Simulation summary

Mg3Zn2O5 (R-3m) by LDA -> electron effective mass 0.30 m_e